Simulation summary

According to rev-vdW-DF2, SiH2N(CH3)2 adspecies on the Si termination of NiSi2(111) has a minimum adsorbate–surface N–Si distance of 1.99 Å, a nearest-neighbor distance from adsorbate Si to surface Si of 2.36 Å, a d_C–N of the adsorbed species of 1.50 Å, a d_N–Si of the adsorbed species of 1.93 Å and a d_Si–H of the adsorbed species of 1.50 Å.